Within AM05, Fr2LuAgBr6 (Fm-3m) is found to have a calculated bandgap energy of 2.77 eV.
tetragonal LaZn2Sb (P4/mmm, tetragonal) was studied in GGA-PBEsol, where its calculated bandgap energy equals 0.00 eV.